Simulation summary

[r2SCAN] tetragonal moly disilicide (space group I4/mmm), Zr_Mo center, rich limits set by the pure elements or spontaneous vacancies, ignoring other compounds (remark: not checked against measurements; may not be converged with the cell's size): dissolution energy of Zr from bulk Zr (Mo-rich) = 1.33 eV, dissolution energy of Zr from bulk Zr (Si-rich) = -0.08 eV
[RPBE on r2SCAN geometries] TiSi (space group Pnma), interstitial Ni (remark: not checked against measurements): E_sol(Ni) vs. bulk Ni = 1.37 eV
[r2SCAN] hexagonal titanium diboride (space group P6/mmm), Nb_i center (remark: not checked against measurements; may not be converged with the cell's size; it pushes an atom of Ti off its site): E_sol(Nb) vs. bulk Nb = 11.65 eV
[RPBE on rescaled r2SCAN geometries] cubic CoTi intermetallic (space group Pm-3m), C trapped at a vacancy of Co, C next to 2 Co and 4 Ti, including the vacancy's formation, C taken from diamond, removed Co referred to the pure element (remark: not checked against measurements; run without spin, though r2SCAN and PBEsol would make the crystal ferromagnetic; a site further from the vacancy may bind it more): solution energy E_sol excluding zero-point energy = 0.30 eV
[r2SCAN] hexagonal zirconium boride (space group P6/mmm), Nb_Zr center (remark: not checked against measurements; may not be converged with the cell's size): heat of solution of niobium (references: bulk Nb and bulk Zr) = 0.90 eV
[PBEsol on r2SCAN geometries] hexagonal dipalladium silicide (space group P-62m), Ge_Si center, the lowest of the inequivalent sites, rich limits set by the pure elements or spontaneous vacancies, ignoring other compounds (remark: not checked against measurements): dissolution energy of Ge from bulk Ge (Pd-rich) = -1.84 eV, dissolution energy of Ge from bulk Ge (Si-rich) = 0.46 eV
[DD-PBE0 on r2SCAN geometries] single Ni atom inserted into an amorphous SiCN:H network with 21 at.% H, charge +1, Fermi level at mid-gap, mean over cells' lowest sites (remark: not checked against measurements; the glass is a bond-switching model; the guest binds to a flaw of the glass in some cells; the glass settled further in some cells): solution energy referenced to the isolated Ni atom = -2.57 eV
[PBEsol on r2SCAN geometries] tetragonal tantalum nitride Ta4N3 (space group I4/mmm), Mo_i center, vacancy-ordered rock-salt structure (remark: not checked against measurements): E_sol(Mo) vs. bulk Mo = 8.15 eV
[r2SCAN+rVV10 on rescaled r2SCAN geometries] Ta (space group Im-3m), interstitial B, most stable site, B next to 6 Ta, B taken from α-rhombohedral B (remark: the same calculation in r2SCAN missed its lab check on heats of solution): solution energy E_sol excluding zero-point energy = -0.06 eV
[RPBE on r2SCAN geometries] cubic zirconium(III) nitride (space group Fm-3m), Fe_Zr center (remark: not checked against measurements): heat of solution of iron (references: bulk Fe and bulk Zr) = 3.52 eV
[r2SCAN] cubic wolfram (space group Pm-3n), Bi_W center, the lowest of the inequivalent sites (remark: not checked against measurements): E_sol(Bi) vs. bulk Bi = 3.79 eV
[r2SCAN] cubic IrAl intermetallic (space group Pm-3m), Ge_Al center (remark: not checked against measurements; the ideal crystal is unstable in this method): heat of solution of germanium (references: bulk Ge and bulk Al) = 2.84 eV
[HSE06 on r2SCAN geometries] Pt_i in amorphous Al2O3, charge +4, Fermi level at mid-gap, mean over cells' lowest sites (remark: not checked against measurements; a learned potential made the glass; charge or spin leaves the guest in some cells; an electronic state is unsure): solution energy referenced to the isolated Pt atom = 3.28 eV
[optB86b-vdW on r2SCAN geometries] hexagonal niobium(III) nitride (space group P-6m2), Os_i center (remark: not checked against measurements): E_sol(Os) vs. bulk Os = 11.75 eV
[r2SCAN] tetragonal Ru2Al3 intermetallic (space group I4/mmm), Sc_Ru center (remark: not checked against measurements): heat of solution of scandium (references: bulk Sc and bulk Ru) = 1.41 eV
[r2SCAN] hexagonal titanium aluminum carbide Ti2AlC (space group P63/mmc), He_i center, most stable site, He next to 2 Ti and 3 Al, He taken from He gas (remark: not checked against measurements): solution energy E_sol excluding zero-point energy = 2.46 eV, dissolution energy including zero-point vibrational energy = 2.53 eV
[r2SCAN] cubic nickel disilicide (space group Fm-3m), Sc_Ni center (remark: not checked against measurements): heat of solution of scandium (references: bulk Sc and bulk Ni) = 3.36 eV
[RPBE on r2SCAN geometries] orthorhombic molybdenum mononitride (space group Pnma), Y_Mo center, rich limits set by the pure elements or spontaneous vacancies, ignoring other compounds (remark: not checked against measurements; the perfect host can distort, which makes this less sure): dissolution energy of Y from bulk Y (Mo-rich) = -0.86 eV, dissolution energy of Y from bulk Y (N-rich) = -1.30 eV
[r2SCAN] tetragonal copper dialuminide (space group I4/mcm), La_Al center, rich limits set by the pure elements or spontaneous vacancies, ignoring other compounds (remark: not checked against measurements): dissolution energy of La from bulk La (Cu-rich) = -0.09 eV, dissolution energy of La from bulk La (Al-rich) = 0.15 eV
[HSE06 on r2SCAN geometries] Ag_i in amorphous Si4O5N2, charge 0, mean over cells' lowest sites (remark: not checked against measurements; a learned potential made the glass; charge or spin leaves the guest in some cells): solution energy referenced to the isolated Ag atom = -0.59 eV
[r2SCAN] hexagonal titanium carbosilicide (space group P63/mmc), Cr_i center (remark: not checked against measurements): E_sol(Cr) vs. bulk Cr = 2.02 eV
[r2SCAN] CoSi2 (space group Fm-3m), interstitial He, most stable site, He next to 8 Si and 6 Co, He taken from He gas (remark: not checked against measurements): solution energy E_sol excluding zero-point energy = 2.05 eV, dissolution energy including zero-point vibrational energy = 2.18 eV
[RPBE on r2SCAN geometries] trigonal tantalum heminitride (space group P-31m), Ir_N center, the lowest of the inequivalent sites, rich limits set by the pure elements or spontaneous vacancies, ignoring other compounds (remark: not checked against measurements): dissolution energy of Ir from bulk Ir (Ta-rich) = 3.94 eV, dissolution energy of Ir from bulk Ir (N-rich) = 6.29 eV
[optB86b-vdW on r2SCAN geometries] cubic hafnium(III) nitride (space group Fm-3m), Ga_i center (remark: not checked against measurements; it pushes an atom of N off its site): E_sol(Ga) vs. bulk Ga = 8.51 eV
[RPBE on r2SCAN geometries] hexagonal niobium disilicide (space group P6222), La_Nb center, rich limits set by the pure elements or spontaneous vacancies, ignoring other compounds (remark: not checked against measurements): dissolution energy of La from bulk La (Nb-rich) = 4.00 eV, dissolution energy of La from bulk La (Si-rich) = 2.42 eV
[r2SCAN+rVV10] amorphous HfO2, one triplet O2 molecule, at one cell's lowest site, centred 2.08 Å from the nearest atom of the undisturbed glass, closest contact O to O 2.29 Å (remark: not checked against measurements; a learned potential made the glass; bonds of the glass change; the search can miss sites where the gas takes an electron or reacts; the gas is partly an ion, which semilocal DFT favours): ΔE_sol (free gas → dissolved state, negative if exothermic) = 1.04 eV, change in zero-point energy on dissolution = 0.06 eV
[r2SCAN+rVV10 on r2SCAN geometries] an extra Ru atom in amorphous Y2O3, charge +4, Fermi level at mid-gap, mean over cells' lowest sites (remark: not checked against measurements; a learned potential made the glass; the glass settled further in some cells): solution energy with bulk ruthenium as the reference state = 4.08 eV, solution energy referenced to the isolated Ru atom = -2.59 eV
[PBEsol on r2SCAN geometries] tetragonal iridium(IV) oxide (space group P42/mnm), Pd_i center (remark: not checked against measurements): E_sol(Pd) vs. bulk Pd = 5.37 eV
[r2SCAN] orthorhombic iridium monosilicide (space group Pnma), Rh_Si center (remark: not checked against measurements): heat of solution of rhodium (references: bulk Rh and bulk Si) = 3.18 eV
[PBEsol on r2SCAN geometries] orthorhombic titanium disilicide (space group Cmcm), Rh_Si center, the lowest of the inequivalent sites (remark: not checked against measurements): heat of solution of rhodium (references: bulk Rh and bulk Si) = -0.61 eV
[r2SCAN] Ti2CN (space group I41/amd), Cl trapped at a vacancy of Ti, Cl next to 5 Ti and 4 C and 5 N, host C displaced off the lattice sites, including the vacancy's formation, Cl taken from HCl with release of H2, removed Ti referred to the pure element (remark: not checked against measurements): solution energy E_sol excluding zero-point energy = 7.57 eV, dissolution energy including zero-point vibrational energy = 7.58 eV
[r2SCAN on r2SCAN+rVV10 geometries] amorphous MgAl2O4, one triplet O2 molecule, at one cell's lowest site, centred 1.63 Å from the nearest atom of the undisturbed glass, closest contact O to Mg 2.37 Å (remark: not checked against measurements; a learned potential made the glass; bonds of the glass change; the search can miss sites where the gas takes an electron or reacts): ΔE_sol (free gas → dissolved state, negative if exothermic) = 0.95 eV